According to r²SCAN+rVV10, Zn₂Pb₃Te₅ (I4̄m2) has a mh* (harmonic average over directions) of 0.398 m₀.